zirconium tungsten carbide (ZrWC) [P3m1], -2.25% biaxial strain parallel to (112̄0), zero out-of-plane strain
functional: GGA-PBEsol
density of states N(E) averaged over approximately EF ± 0.2 eV: 0.586 states/eV per atom
average electron speed at the Fermi level: 2.286 10⁵ m/s

La2RuScO6 [I4/m], on the lattice of La2RuAlO6
functional: GGA-PBE
density of states N(E) averaged over approximately EF ± 0.2 eV: 0.384 states/eV per atom
spin polarization near the Fermi level: -93.12 %
maximum local spin moment: 0.795 μ_B

cubic perovskite BiBaO₃
functional: revTPSS
density of states N(E) averaged over approximately EF ± 0.2 eV: 0.161 states/eV per atom
relative energy vs. the C2/m polymorph: 22.51 meV/atom

copper gallium oxide (CuGaO₂) [Cmc2₁], under an applied pressure of 2.5 GPa
functional: GGA-PBE
remark: doubtful
density of states N(E) averaged over approximately EF ± 0.2 eV: 0.101 states/eV per atom

iridium palladium nickel silicide (IrPd₂NiSi₄) [Pm]
functional: revTPSS
density of states N(E) averaged over approximately EF ± 0.2 eV: 0.227 states/eV per atom

Heusler Co₂MnSi [Fm3̄m]
functional: WC
density of states N(E) averaged over approximately EF ± 0.2 eV: 0.302 states/eV per atom
average electron speed at the Fermi level: 5.158 10⁵ m/s
spin polarization near the Fermi level: 98.43 %
maximum local spin moment: 2.858 μ_B
experiment: ordered moment = 3.6 μB (L21, for Mn)

Ga₂InN₂Sb [Imm2]
functional: GGA-PBE
density of states N(E) averaged over approximately EF ± 0.2 eV: 0.186 states/eV per atom

CSi₇ [Amm2], +2.4% biaxial strain parallel to (100), zero out-of-plane strain
functional: LAK
density of states N(E) averaged over approximately EF ± 0.2 eV: 0.029 states/eV per atom

HfSeTe, two-dimensional (2D) nanosheet, lattice fixed to that of WSeTe
functional: GGA-PBEsol
density of states N(E) averaged over approximately EF ± 0.2 eV: 0.945 states/eV per atom

CuScO2 [P4/mmm]
functional: AM05
density of states N(E) averaged over approximately EF ± 0.2 eV: 0.289 states/eV per atom
average electron speed at the Fermi level: 5.260 10⁵ m/s

Fe3AlH [Pm-3m], -1.6% uniaxial strain along [110]
functional: LDA
density of states N(E) averaged over approximately EF ± 0.2 eV: 0.995 states/eV per atom
spin polarization near the Fermi level: -55.63 %
maximum local spin moment: 1.970 μ_B

MgCu₂SiO₄ [P3̄m1]
functional: GGA-PBEsol
remark: doubtful
density of states N(E) averaged over approximately EF ± 0.2 eV: 0.319 states/eV per atom

Co₃Ti₃GeSi₂ [P6̄], uniaxially strained by +1.2% along [11̄00]
functional: revTPSS
density of states N(E) averaged over approximately EF ± 0.2 eV: 0.758 states/eV per atom

Co₂PI [P6̄m2], lattice fixed to that of Mn₂PI
functional: GGA-PBE
density of states N(E) averaged over approximately EF ± 0.2 eV: 1.500 states/eV per atom
average electron speed at the Fermi level: 1.727 10⁵ m/s
maximum local spin moment: 1.174 μ_B

NbSSe, two-dimensional (2D) nanosheet
functional: LDA
density of states N(E) averaged over approximately EF ± 0.2 eV: 0.900 states/eV per atom

CrAl₃ intermetallic [Pm3̄m]
functional: GGA-PBE
density of states N(E) averaged over approximately EF ± 0.2 eV: 0.362 states/eV per atom
average electron speed at the Fermi level: 5.772 10⁵ m/s
spin polarization near the Fermi level: -3.24 %
maximum local spin moment: 2.352 μ_B

niobium tungsten molybdenum silicide (NbWMoSi₆) [Fmm2], +1.6% biaxial strain parallel to (001), zero out-of-plane strain
functional: LDA
density of states N(E) averaged over approximately EF ± 0.2 eV: 0.300 states/eV per atom

TiMnGa₂ intermetallic [Cmmm]
functional: LDA
density of states N(E) averaged over approximately EF ± 0.2 eV: 0.706 states/eV per atom
spin polarization near the Fermi level: 5.78 %
maximum local spin moment: 2.204 μ_B

CuNi₃In₂ intermetallic [P6̄m2]
functional: SCAN
density of states N(E) averaged over approximately EF ± 0.2 eV: 0.470 states/eV per atom

hcp Zn
functional: revPBE
density of states N(E) averaged over approximately EF ± 0.2 eV: 0.235 states/eV per atom
average electron speed at the Fermi level: 12.05 10⁵ m/s
ħω_p (directional average): 9.048 eV
basal-plane Drude plasma energy ħω_p: 8.073 eV
intraband plasma energy for polarisation parallel to the c axis: 10.73 eV
⟨ρλ⟩ (orientational average): 8.790 10⁻¹⁶ Ω m²
experiment: plasma energy = 10.01 eV, plasma energy = 10 eV

TaMoS4, sheet
functional: r²SCAN+rVV10
density of states N(E) averaged over approximately EF ± 0.2 eV: 0.403 states/eV per atom

ZrMoS4 [P-6m2]
functional: AM05
remark: doubtful
density of states N(E) averaged over approximately EF ± 0.2 eV: 0.167 states/eV per atom

FePtPdNi [Pmmm], +2.4% biaxial strain in the (100) plane
functional: GGA-PBEsol
density of states N(E) averaged over approximately EF ± 0.2 eV: 0.883 states/eV per atom
spin polarization near the Fermi level: -59.19 %
maximum local spin moment: 3.143 μ_B
strain energy Es: 10.61 meV/atom
average in-plane stress (tensile positive): 5.208 GPa

Nb₂HfCN₂ [P3m1]
functional: GGA-PBE
density of states N(E) averaged over approximately EF ± 0.2 eV: 0.403 states/eV per atom

GeSiCSn [R3m]
functional: GGA-PBE
density of states N(E) averaged over approximately EF ± 0.2 eV: 0.194 states/eV per atom

Cd₅Sn intermetallic [R32]
functional: LAK
density of states N(E) averaged over approximately EF ± 0.2 eV: 0.372 states/eV per atom

NiInCu intermetallic [I4mm], under an applied pressure of 3 GPa
functional: r²SCAN
density of states N(E) averaged over approximately EF ± 0.2 eV: 0.455 states/eV per atom
average electron speed at the Fermi level: 7.282 10⁵ m/s

ordered Hf₀.₇₅Zr₀.₂₅C [R3̄m], -2.25% strain along [0001], no Poisson relaxation
functional: AM05
density of states N(E) averaged over approximately EF ± 0.2 eV: 0.142 states/eV per atom

RuCoSnAl intermetallic [P4mm], +2% biaxial strain parallel to (001), zero out-of-plane strain
functional: GGA-PBEsol
density of states N(E) averaged over approximately EF ± 0.2 eV: 0.398 states/eV per atom
spin polarization near the Fermi level: -5.78 %
maximum local spin moment: 0.452 μ_B
strain energy Es: 13.88 meV/atom
average in-plane stress (tensile positive): 7.775 GPa

PtNbS₂Se₂ [C2/m]
functional: LDA
density of states N(E) averaged over approximately EF ± 0.2 eV: 0.593 states/eV per atom

Ir₂Au₂Ga₃Al₃ intermetallic [Pm], +1.6% strain along [001], no Poisson relaxation
functional: GGA-PBE
density of states N(E) averaged over approximately EF ± 0.2 eV: 0.215 states/eV per atom

Cu, -3% isotropic strain within the (110) plane
functional: GGA-PBE
density of states N(E) averaged over approximately EF ± 0.2 eV: 0.298 states/eV per atom
average electron speed at the Fermi level: 10.99 10⁵ m/s
average in-plane stress (tensile positive): -6.724 GPa